{"compound": "rutile TiO2", "space_group": "No. 136", "system": "yttrium atom occupying a titanium lattice site", "method": "HSE06 hybrid DFT", "remark": "the host's gap is unsure; not checked against measurements", "trap level Et − Ev (-/+) [eV]": 0.65, "trap depth Ec − Et (-/+) [eV]": 2.77}
{"compound": "amorphous phase of In-Ga-Zn-O with 2:1:3 cation stoichiometry", "system": "O atom (bonded to 1 In, 2 Ga and 1 Zn at 1.90 to 2.32 Å), quenched structure 7, no defects", "method": "r2SCAN meta-GGA", "remark": "such values missed their lab check; a learned potential made the glass", "C_Q(¹⁷O) [MHz]": -1.56, "EFG asymmetry parameter η": 0.88}
{"compound": "gaseous YCl3(NHMe2)", "system": "name: trichloro(dimethylamine)yttrium", "method": "binary-encounter-Bethe (BEB) theory on G0W0 levels//ωB97X-D3(BJ)", "remark": "not checked against measurements", "total ionisation cross section σ_ion for 12 eV electrons [Å²]": 0.518, "total ionisation cross section σ_ion for 15 eV electrons [Å²]": 3.76, "total ionisation cross section σ_ion for 20 eV electrons [Å²]": 9.11, "total ionisation cross section σ_ion for 30 eV electrons [Å²]": 16.3, "total ionisation cross section σ_ion for 50 eV electrons [Å²]": 22.1, "total ionisation cross section σ_ion for 70 eV electrons [Å²]": 23.1}
{"compound": "Mg in place of Zn paired with Mg in place of Zn at the 180° domain wall on (21-30) in wurtzite ZnO", "system": "an IDB* with a kink every 2½ cells, whose step moves those kinks, charge 0, defect at (0.333, 0.667, 0) and (-0.667, -0.333, 0) of the non-polar parent's cell, one defect per 89 Å² of wall", "method": "HSE06 on r2SCAN+rVV10 geometries", "remark": "not checked against measurements", "overall energy barrier for the domain wall to pass the defect, easier direction [eV]": 0.511, "Ea for domain-wall motion past the defect (overall, hard direction) [eV]": 0.511, "barrier to domain-wall motion in the defect-free reference, same wall area [eV]": 0.486}
{"compound": "fluorinated β-Ga2O3(010), θ(F) = 11.6 nm⁻²", "system": "ligand transfer F* + AlCl(CH3)2 → Cl* + AlF(CH3)2, which hands Cl to a top Ga atom (originally bonded to 3 F and 2 O), simulation cell with a 1.37 nm² cross-section parallel to the surface", "method": "r2SCAN+rVV10", "remark": "not checked against measurements; the ligand ends on another atom; the surface is metastable, as it has a lower form", "reaction energy from the most strongly bound state found to the separated products [eV]": 2.69}
{"compound": "cyclo[C(CH3)(O)CHCHCHCH](ads) + O(ads) → cyclo[C(CH3)(O)CHCCHCH](ads) + OH(ads) on Rh(100)", "method": "rev-vdW-DF2", "C-H separation at the saddle point for the dissociating bond [Å]": 1.40, "r(H···O) of the newly forming bond in the transition structure [Å]": 1.33, "magnitude of the imaginary frequency at the transition state in the rigid-slab approximation [cm⁻¹]": 1649, "net Bader charge on the adsorbate in the activated complex [e]": -1.29, "ZPE correction to Ea,fwd [eV]": -0.15}
{"compound": "[Ga(C2H8N2)3]³⁺(aq)", "system": "octahedral, singlet, ligand bound by 6 amine N; ligand, in any protonation state: ethylenediamine", "method": "B3LYP-D4/C-PCM with 12 explicit outer waters", "⟨r(Ga–N_amine)⟩ [Å]": 2.103, "number of H-bonds donated by the solute to the outer waters": 8, "number of hydrogen bonds accepted from outer-sphere water molecules": 0.00}
{"compound": "homogeneous gas-phase protolytic reaction between W(CH3O)Br4 and CH3OH producing W(CH3O)2Br3 and HBr", "method": "transition-state theory with Eckart tunneling on r2SCAN-D4//ωB97X-D3(BJ)", "remark": "the same calculation in ωB97M-V missed its lab check on rates; overstated, as the saddle lies below the reactants; strong spin-orbit coupling is left out", "log₁₀[k∞(100 °C)/(cm³ molec⁻¹ s⁻¹)]": -11.5, "log₁₀[k∞(200 °C)/(cm³ molec⁻¹ s⁻¹)]": -12.3, "log₁₀[k∞(300 °C)/(cm³ molec⁻¹ s⁻¹)]": -12.7, "log₁₀[k∞(400 °C)/(cm³ molec⁻¹ s⁻¹)]": -13.0}